First-principles data

chalcopyrite cadmium germanium arsenide in I-42d, +0.75% (110) biaxial strain; PBEsol; strain energy: 0.925 meV/atom; direction-averaged in-plane stress σ<sub>ip</sub> (positive for tension): 0.849 GPa
InGa<sub>2</sub>ZnBa in I-4m2; PET-MAD-S 1.6 (machine-learned potential); stiffness matrix element C44: 40.52 GPa; Poisson's ratio (Hill): 0.228; polycrystalline longitudinal elastic wave velocity v<sub>l</sub>: 3.777 km s⁻¹; S-wave velocity of the polycrystalline material: 2.241 km s⁻¹; Θ<sub>D</sub> (elastic): 257.2 K